Computed values

Q: What does DD-PBE0 on HSE06 geometries give for a defect pair of C replacing Si and a vacant N site in beta-Si3N4 (charge -2, spin 1/2, on the N site with 3 Si at a mean 1.74 Å, about C1 symmetry, nucleus: N with 1 C at 1.47 Å and 2 Si at 1.74 to 1.76 Å, 1.47 Å from the atom with the most spin)?
A: The ¹⁴N isotropic hyperfine coupling constant is -3.39 MHz, the dipolar hyperfine coupling T of ¹⁴N (A∥ = A_iso + 2T) is 2.89 MHz, the ¹⁴N nuclear quadrupole coupling constant is -3.18 MHz and the local spin population from Voronoi analysis is 0.058 electrons.